TaWSTe$_{3}$ [Pm, No. 6] by WC => formation energy -0.31 eV/atom